Computed values

With ωB97M-V//r2SCAN+rVV10, we obtain for SiMe3(NMe2) adsorbed on Ge(111), with one Cl on each top Ge atom (coverage 0.80 per nm², intact) (remark: not checked against measurements) a ΔE_ads (negative means binding) of -0.47 eV.
With ωB97M-V//r2SCAN+rVV10, we obtain for the ligand transfer F* + SiCl3(CH3) → Cl* + SiFCl2(CH3), which hands Cl to a top Li atom (originally bonded to 5 F) on (100) LiF surface (1.18 nm² cell) (remark: not checked against measurements; the product has a lower form) an energy of the separated products relative to the separated reactants of 1.41 eV and a product desorption energy of 0.92 eV.
Calculations on an O atom (bonded to 4 In; 3.51 Å from the defect) at interstitial H (charge +1; as a hydroxyl; nearest metals Ga at 2.6 Å, In at 2.7 Å, In at 2.8 Å, In at 2.9 Å and Zn at 3.3 Å) in In-Ga-Zn oxide (amorphous, 5:1:6 metal atomic ratio) with r²SCAN (remark: such values missed their lab check; a learned potential made the glass) yield a nuclear quadrupole coupling constant C_Q of ¹⁷O of -2.71 MHz and an electric field gradient asymmetry parameter of 0.17.
Calculations on the band of the C-H stretch of CH bonded to two C and Hf (5 modes per cell) at the reacting site after the step O-H* + (O)2Hf(C5H5)(NMe2)* → (O)3Hf(C5H5)* + HNMe2 (earlier: HfCp(NMe2)3 binds at O-H and loses NMe2 as HNMe2, then the grafted group loses NMe2 as HNMe2 to another O-H) on amorphous SiO2 with 4.1 OH/nm² (1.5 nm² cell) with GGA-PBEsol (remark: such values missed their lab check in r2SCAN+rVV10; one small patch, and a learned potential made the glass; the product may have lower forms) yield a mean harmonic wavenumber weighted by IR intensity of 3153 cm-1.
Calculations on a Si vacancy near the interface of SiO2 on 4H-SiC(1-100) (2.8 Å into the 4H-SiC from interface 1, at a site bonded to 4 C, Fermi level at the VBM of 4H-SiC, against Si) with HISS (remark: one site in one model; not checked against measurements) yield a formation energy of the defect with charge q = -1 of 9.91 eV, a formation energy of the defect with charge q = -2 of 12.65 eV, a formation energy of the defect with charge q = -3 of 15.97 eV and a formation energy of the defect with charge q = -4 of 20.00 eV.
With HSE, we obtain for Bi on Si's site next to interstitial Si in diamond cubic Si (space group Fd-3m) (net spin 1 μB at charge +2 and 0 μB at charge +1, in a metastable form at charge +1) (remark: one charge is never the lowest (negative U); it has rearranged away from the named sites; the pair isn't bound at some charges; other motions may carry the capture; such barriers missed their lab check, and real ones can be far lower) a Marcus activation energy for electron capture by the defect in charge state +2 of 0.22 eV.
Calculations on the reaction Rh(CH2CHCH2)(CO)2* → Rh(CH2CHCH2)(CO)* + CO* on Al/Rh-terminated RhAl(110) precovered with 4.0 Al(CH3) per nm² (1.01 nm² cell) with harmonic transition-state theory on optB88-vdW//rev-vdW-DF2 (remark: the same calculation in rev-vdW-DF2 missed its lab check on clean surfaces' barriers; an adsorbed state may be short-lived) yield a decadic logarithm of the forward rate coefficient in s⁻¹ at 200 °C of 12.4, a decadic logarithm of the forward rate coefficient in s⁻¹ at 300 °C of 12.5 and a decadic logarithm of the forward rate coefficient in s⁻¹ at 400 °C of 12.6.
Calculations on the point defect Cd_Si in 4H-SiC (space group P63mc) (4H polytype, hexagonal (h) Si site, charge +1, 3 unpaired electrons, no free-carrier scattering, 1e20 defects/cm³, averaged over directions) with PBEsol (partly with r2SCAN force constants) + T-matrix and Boltzmann transport (remark: the same calculation in r2SCAN missed its lab check on dopants that give free carriers; the defect's scattering is probably a little low; leaves out scattering by the defect's spin or reorientation; from a small supercell, whose images affect the defect strongly; sensitive to a small gap between the defect's levels) yield a 300 K lattice thermal conductivity with phonon MFPs boundary-limited to 20 nm of 24.3 W m⁻¹ K⁻¹, a 300 K lattice thermal conductivity with phonon MFPs boundary-limited to 100 nm of 50.5 W m⁻¹ K⁻¹ and a 300 K lattice thermal conductivity with phonon MFPs boundary-limited to 1000 nm of 80.5 W m⁻¹ K⁻¹.
Calculations on the band of the O-H stretch of hydrogen-bonded OH bonded to two Al and Ru (one mode per cell) at the reacting site after the step Ru(dmbd)(CO)3 → Ru(dmbd)(CO)2* + CO (dmbd = 2,3-dimethylbutadiene) on OH-terminated α-Al2O3(0001) with 15.3 bridging OH nm⁻² (1.4 nm² cell) with rev-vdW-DF2 (remark: not checked against measurements; the product may have lower forms) yield an integrated IR absorption intensity per cell, polarised along the surface normal of 22 km/mol.
Calculations on the loss of one H atom from adsorbed Ir(CH2CHCH2)3 to the Ir(111) surface, leaving Ir(CH2CHCH2)2(CH2CCH2)* and H*, at a NH precoverage of 5.6 per nm² (1.61 nm² cell) with optB88-vdW//rev-vdW-DF2 (remark: the same calculation in rev-vdW-DF2 missed its lab check on clean surfaces' barriers; the layer has a lower arrangement that the search missed; the search may have missed a lower arrangement of the layer) yield an activation energy (E_a) relative to the adsorbed reactant state of 1.00 eV.
Calculations on an O atom (bonded to Mo, and to Ga of the surface) of intact adsorbed MoO2Cl2 on clean In0.5Ga0.5As(110) slab (coverage 0.69 per nm²) with r2SCAN ΔSCF on r2SCAN+rVV10 geometries (remark: not checked against measurements; the alloy is an ordered stand-in) yield an initial-state contribution to the O 1s core-level shift relative to O bonded to Mo in gas-phase MoO2Cl2 of -0.05 eV.
Calculations on Ga diffusion in the fcc Rh matrix, away from grain boundaries with r²SCAN (remark: this method missed its lab check) yield an overall diffusion activation energy (migration plus any defect formation) of 3.37 eV.
Calculations on an O atom (bonded to Mo) of intact adsorbed MoOCl4 on fluorinated monoclinic HfO2(-111), with 18.3 F per nm² (coverage 0.76 per nm²) with r2SCAN+rVV10 (remark: the surface is metastable, as it has a lower form) yield a r(O-Mo) of 1.65 Å and a height relative to the topmost heavy atom of the surface before adsorption of 4.0 Å.
With BEEF-vdW on rev-vdW-DF2 geometries, we obtain for an ordered monolayer of the alkyne C8H6 (R-C≡CH → RCC* + ½ H2, R = phenyl) on bare (0001)-oriented cobalt surface (4.76 molecules per nm², 2 per cell) (remark: not checked against measurements) a SAM formation energy per molecule vs the unfunctionalized surface and gas-phase precursor (negative if exothermic) of -1.51 eV and a substrate work function before coating of 5.14 eV.
Calculations on the reaction AsH3(g) → AsH2* + H* (dissociative adsorption; AsH2 goes to the Ga atom and H to the As atom) at two bonded surface atoms (bare Ga and bare As) on −3.0% biaxially strained clean GaAs(110) (1.27 nm² cell) with rev-vdW-DF2//r2SCAN+rVV10 (remark: not checked against measurements) yield an adsorption energy before reaction (negative if bound) of -0.49 eV, a reaction energy ΔE, separated reactants → product of -0.01 eV and a reaction energy ΔE, separated reactants → product, at the most favorable site found of -0.54 eV.
Calculations on interstitial H near the Al2O3/Ge(001) interface (0.2 Å into the Ge from interface 1, the upper (001) face of Ge against Al2O3, bonded to 1 O at charge +1, bonded to 1 Ge at charge -1) with HSE (remark: one site in one model; one charge is only metastable; not converged with the cell's size; its depth differs with its charge; this method missed its lab check) yield a thermodynamic charge-state transition energy (+1/0) from the top of the germanium valence band of 1.64 eV, a depth of the (+1/0) transition level below the Ge conduction band edge of -0.97 eV, a (+1/0) charge transition level above the a-Al2O3 VBM of 3.91 eV and an E_c − E(+1/0), amorphous Al2O3 of 1.52 eV.
Calculations on an O atom (bonded to 2 In and 2 Zn; 2.77 Å from the defect) at interstitial H (charge -1; as H on metal; nearest metals Ga at 1.8 Å, In at 1.9 Å, Ga at 2.6 Å, In at 2.8 Å and Zn at 3.5 Å) in non-crystalline InGaZnO4 formed by cooling at 3 kelvin per picosecond with LAK on r2SCAN geometries (remark: such values missed their lab check; a learned potential made the glass; usually not the lowest form at this charge; includes a lasting rearrangement of the glass; the sign means little, as η is near 1) yield a nuclear quadrupole coupling constant C_Q of ¹⁷O of 2.95 MHz.
Calculations on a bilayer of H-MoSeTe (Te-Mo-Se from the bottom) on H-MoSeTe (Se-Mo-Te from the bottom) sliding from AbA BcB to AbA CaC stacking (sites lettered from the bottom, anions in capitals) with HSE06-D3(BJ) on r2SCAN+rVV10 geometries (remark: not checked against measurements) yield an electrostatic potential step change (top − bottom, in vacuum) of 58.9 mV and a magnitude of ΔP_2D/2 on switching (out-of-plane dipole per unit area) of 0.261 pC/m.
With r2SCAN+rVV10//rev-vdW-DF2, we obtain for the sublimation 1/2 In2(C8H18As)2(Et)4(s) → InAsC12H28(g) (C8H18As has SMILES CC(C)(C)[As-]C(C)(C)C) (molecular crystal, space group P2/c, 2 formula units per primitive cell) (remark: the same calculation in rev-vdW-DF2 missed its lab check on differences between like compounds) a ΔH_subl at T = 298 K of 172.4 kJ/mol.
With r2SCAN+rVV10, we obtain for tetragonal (P42/nmc) Hf0.5Zr0.5O2 with Y on 6.25% of the cation sites and W on 3.12% of the cation sites (stress-free, one quasi-random Zr15Hf14Y2WO64 cell) (remark: not checked against measurements) a calculated E_g (counting any defect levels) of 3.26 eV.
Calculations on intergranular diffusion of Ru along the Σ5 (310)[001] symmetrical tilt boundary in fcc Cu with r²SCAN (remark: this method missed its lab check) yield an E_m of the Ru–vacancy complex on Cu sites, ∥ [001] of 1.00 eV, an E_m of the Ru–vacancy complex on Cu sites, ∥ [1-30] of 1.25 eV and an energy barrier for Ru interstitial or interstitialcy migration along [001] of 1.08 eV.
With TASK on r2SCAN+rVV10 geometries, we obtain for a tetragonal BaTiO3(001) film (space group P4mm) between two short-circuited SrO-terminated SrRuO3(001) electrodes (17 cation planes thick, ending in TiO2, cubic perovskite SrRuO3 strained to fit the film, abrupt single-domain model, with Al in place of all the outermost cations at its top interface, polarized toward the top interface, reached by spontaneous reversal from the opposite polarity) (remark: not checked against measurements; sensitive to spin) a shift of the top interface's electron barrier from the stoichiometric interface's (with the stoichiometric capacitor polarized the opposite way) of 0.35 eV.
With RPBE-D3//r2SCAN+rVV10, we obtain for HNMe2 adsorbed on fluorinated anatase TiO2(001), with 4.7 terminal F per nm² (coverage 0.78 per nm², intact) (remark: not checked against measurements; the real surface's reconstruction is left out) a ΔE_ads (negative means binding) of -1.29 eV.
Calculations on an extra Ni atom in amorphous SiO2 of low density (charge +2, Fermi level at mid-gap, mean over cells' lowest sites) with DD-PBE0 on r2SCAN geometries (remark: not checked against measurements; the glass is a bond-switching model) yield a solution energy relative to a free Ni atom of -1.39 eV.
Calculations on thermal ALD of TiN on N/Ti-terminated TiN(100) from Ti(N(CH3)2)3Cp, then H2, then NH3 (doses: 10 Pa for 2 s then 100 Pa for 10 s then 100 Pa for 10 s, with 5 s purges) with a mean-field microkinetic model on rev-vdW-DF2 (worse than guessing on published processes) (remark: this model missed its lab check; the model lacks some of a nitride's states, so a lack of growth may be false; growth from the precursor alone may be false; the model has no sink for the precursor's carbon, so any that stays limits growth; unlimited, CVD-like growth from an endless supply of gas, with solid C favoured) yield a net N growth per cycle at 400 °C of 0.31 atoms/nm² and a net Ti growth per cycle at 400 °C of 0.31 atoms/nm².
Calculations on the point defect Cu_La in hexagonal La2O3 (space group P-3m1) (net spin 0 μB at charge 0 and 1 μB at charge -1) with r²SCAN (remark: it has rearranged away from the named sites; such barriers missed their lab check, and real ones can be far lower) yield a classical barrier for electron capture at charge state 0 (configuration-coordinate diagram) of 0.88 eV and a Marcus activation energy for electron capture by the defect in charge state 0 of 0.84 eV.
With optB86b-vdW, we obtain for a bilayer of SnSSe (S-Sn-Se from the bottom) on ZrS2 midway between AbC AcB and AbC BaC stacking (sites lettered from the bottom, anions in capitals, strained to a common lattice) (remark: not checked against measurements) an electrostatic potential difference (vacuum above minus vacuum below) of 340.6 mV.
Calculations on the first intermediate in the aqueous cleavage of the Si-C bond of SiF3-CF3 (a cluster model of a low-k film, as made or after a plasma) by HF2⁻ (3 further explicit waters, etchant at 1 mol/L, associative path; at this point: adduct) with ωB97M-V/SMD//B3LYP-D4 yield a WBI(Si–C_leaving) of 0.62, an IAO-derived charge of the silicon center of 1.94 e and a charge of the departing C atom in the intrinsic atomic orbital basis of 0.54 e.
Calculations on an In atom (bonded to 6 O; to 5 O without the defect; 2.75 Å from the defect) at interstitial H (charge -1; as a hydroxyl; nearest metals In at 2.5 Å, In at 2.7 Å, In at 2.7 Å, In at 2.7 Å and In at 2.8 Å) in amorphous indium-gallium oxide (2:1 In:Ga) with LAK on r2SCAN geometries (remark: such values missed their lab check, which had only other elements; a learned potential made the glass; metals trap two of the electrons, and in HSE06 such forms are almost never as stable as charge +1; includes a lasting rearrangement of the glass) yield a quadrupole coupling constant C_Q of ¹¹⁵In of -81 MHz.
With r2SCAN+rVV10, we obtain for wurtzite ZnO containing 8.33 at.% cadmium relative to total cations ((0001) film at +2% biaxial strain, one quasi-random Zn44Cd4O48 cell, single domain) (remark: not checked against measurements) a C11 of 198 GPa, a C12 of 123 GPa, a C13 of 109 GPa, a C33 of 169 GPa and a C44 of 39 GPa.
With PBE0-D3(BJ)/SMD//B3LYP-D4 with 12 explicit outer waters, we obtain for the aqueous half-reaction [WO2Cl2(OH)(H2O)]⁻ + e⁻ ⇌ [WOCl2(OH)3]²⁻ (remark: the method's mean absolute error on like measurements is 0.19 V) an E° vs SHE of -0.54 V.
With harmonic transition-state theory on r2SCAN+rVV10//rev-vdW-DF2, we obtain for the reaction Hf(CH3)* → Hf(CH2)* + H* on Si-terminated HfSi(210) (axes b < c < a) (remark: the same calculation in rev-vdW-DF2 missed its lab check on barriers) a decadic logarithm of the forward rate coefficient in s⁻¹ at 200 °C of 2.7, a decadic logarithm of the forward rate coefficient in s⁻¹ at 300 °C of 4.5, a decadic logarithm of the forward rate coefficient in s⁻¹ at 400 °C of 5.7 and a log10 of the reverse rate constant in s⁻¹ at 300 °C, per site at unit coverages of 8.0.